Simulation summary

According to r2SCAN+rVV10, the reaction SiH2CH3* → SiH* + CH4(g) (elimination from an adsorbed fragment; the group's CH3 leaves with one of its own H atoms) at two bonded surface atoms (Ge-SiH2CH3 and Ge-H) on otherwise H-terminated Si(110) (A = 1.25 nm² per surface cell) has a d(C–H) at the TS (bond formed) of 1.52 angstrom, a TS bond length of the Si–C bond that is cleaved of 2.28 angstrom, a TS bond length of the Si–H bond that is cleaved of 1.52 angstrom and a lower bound on the imaginary frequency of the transition state of 1172 1/cm.
At the r2SCAN+rVV10 level, the reaction CH3(g) + H* → CH4(g) (abstraction by a radical) at a surface Si atom on H-covered 4H-SiC(0001) (0.98 nm² cell) shows a d(C–H) at the TS (bond formed) of 1.66 angstrom, a TS bond length of the Si–H bond that is cleaved of 1.60 angstrom and a lower bound on the imaginary frequency of the transition state of 648 1/cm.
At the r2SCAN+rVV10 level, the reaction Ti(NMe2)4 → C8H23N4Ti* + H* (by C-H scission; Ti(NMe2)4 = tetrakis(dimethylamido)titanium) on bare Mo(110) surface (A = 1.12 nm² per cell) shows a d_TS(C–H) of the bond cleaved in the reaction of 1.51 angstrom, a lower bound on the imaginary frequency of the transition state of 1108 1/cm and a ZPE correction to E_TS (reference: separated reactants) of -0.13 eV.
At the r2SCAN+rVV10 level, the reaction thiophene → C4H3S* + H* (by C-H scission) on bare W(110) surface (A = 1.13 nm² per cell) shows a d_TS(C–H) of the bond cleaved in the reaction of 1.56 angstrom and a lower bound on the imaginary frequency of the transition state of 1191 1/cm.
According to r2SCAN+rVV10, the reaction BuSH → C4H9S* + H* (by C-H scission; BuSH = butanethiol) on bare Ir(111) (1.02 nm² cell) has a d_TS(C–H) of the bond cleaved in the reaction of 1.49 angstrom and a lower bound on the imaginary frequency of the transition state of 887 1/cm.
According to r2SCAN+rVV10, the reaction tBuCOOH → C5H9O2* + H* (by C-H scission; tBuCOOH = pivalic acid) on bare Cu(111) surface (A = 0.88 nm² per cell) has a d_TS(C–H) of the bond cleaved in the reaction of 1.75 angstrom and a lower bound on the imaginary frequency of the transition state of 945 1/cm.
According to r2SCAN+rVV10, the reaction Hf(NEtMe)4 → C12H31HfN4* + H* (by C-H scission, on the surface's metal atoms; Hf(NEtMe)4 = tetrakis(ethylmethylamido)hafnium) on bare TiN(100) (1.16 nm² cell) (remark: crowded by its periodic images) has a d_TS(C–H) of the bond cleaved in the reaction of 1.56 angstrom, a lower bound on the imaginary frequency of the transition state of 1069 1/cm and a ZPE correction to E_TS (reference: separated reactants) of -0.07 eV.
At the r2SCAN+rVV10 level, the reaction OctPO3H2 → C8H18O3P* + H* (by C-H scission; OctPO3H2 = octylphosphonic acid) on bare Ru(0001) surface (A = 1.57 nm² per cell) (remark: crowded by its periodic images) shows a d_TS(C–H) of the bond cleaved in the reaction of 1.41 angstrom and a lower bound on the imaginary frequency of the transition state of 868 1/cm.
According to r2SCAN+rVV10, the reaction Mo(MeCp)(CO)2(NO) → C8H6MoNO3* + H* (by C-H scission; Mo(MeCp)(CO)2(NO) = dicarbonyl(methylcyclopentadienyl)(nitrosyl)molybdenum) on bare Pt(111) surface (A = 1.07 nm² per cell) (remark: its electronic state is in doubt) has a d_TS(C–H) of the bond cleaved in the reaction of 1.51 angstrom and a lower bound on the imaginary frequency of the transition state of 828 1/cm.
According to r2SCAN+rVV10, the reaction SiMe3(NMe2) → C5H14NSi* + H* (by C-H scission, on the surface's metal atoms; SiMe3(NMe2) = (dimethylamino)trimethylsilane) on bare tetragonal W2N(001), of the β-Mo2N type (A = 1.46 nm² per cell) (remark: a structure isn't fully relaxed; the slab has a lower form) has a d_TS(C–H) of the bond cleaved in the reaction of 1.41 angstrom, a lower bound on the imaginary frequency of the transition state of 1075 1/cm and a ZPE correction to E_TS (reference: separated reactants) of -0.11 eV.
At the r2SCAN+rVV10 level, the reaction RuCp2 → C10H9Ru* + H* (by C-H scission, with further changes of bonds; RuCp2 = bis(cyclopentadienyl)ruthenium) on clean C54-TiSi2(001) (A = 1.57 nm² per cell) (remark: other bonds change too; the slab has a lower form) shows a d_TS(C–H) of the bond cleaved in the reaction of 1.51 angstrom, a lower bound on the imaginary frequency of the transition state of 990 1/cm and a ZPE correction to E_TS (reference: separated reactants) of -0.18 eV.
At the r2SCAN+rVV10 level, the etch step (*Si)2(*SiH)CF + HF(g) → (*Si)(*SiH)CHF + *SiF (HF breaking the C-Si back bond; C in place of the reacting Si atom) on Si(100)-2×1 with the dangling bond of every dimer atom saturated by one H (simulation cell of 1.18 nm²) shows a C-H distance at the transition state (a bond that the reaction forms) of 1.44 Å, a Si-F distance at the transition state (a bond that the reaction forms) of 2.10 Å, a scissile H–F bond length in the transition structure of 1.13 angstrom, a scissile C–Si bond length in the transition structure of 2.56 angstrom and a lower bound on the imaginary frequency of the transition state of 990 1/cm.
At the r2SCAN+rVV10 level, the reaction C2H5* + H* → C2H6(g) (recombinative desorption) at two bonded surface atoms (Ga-C2H5 and N-H) on GaN (11-20) surface, otherwise clean (A = 1.14 nm² per surface cell) shows a d(C–H) at the TS (bond formed) of 1.45 angstrom, a TS bond length of the Ga–C bond that is cleaved of 2.16 angstrom, a TS bond length of the N–H bond that is cleaved of 1.36 angstrom and a lower bound on the imaginary frequency of the transition state of 1586 1/cm.